Calculated properties

Compound  Space group  Case  Method  Remark  Result
Hf₂Ti₂Cr₃N₇  #160  at 6 GPa  TM  -  theoretical band gap 0.00 eV
YCuF₆  #148  -  PBEsol  -  C44 40.84 GPa; largest local spin magnetic moment μ_spin 1.103 μB; longitudinal sound velocity vl (polycrystalline) 3.510 km/s; polycrystalline transverse sound velocity 2.398 km/s; θD^el 323.6 K
Mo₂Sb₃  #167  -  LDA  doubtful: it includes the strain energy of another functional's geometry  ΔHf 0.20 eV per atom
HfS (hafnium monosulfide)  #194  -  r²SCAN  -  electronic density of states near the Fermi level (within about 0.2 eV) 0.281 states/eV per atom; mean Fermi speed 5.261 10⁵ m/s; GH 98.03 GPa; VRH-averaged elastic modulus E 243.7 GPa; C11 241.9 GPa; C12 124.9 GPa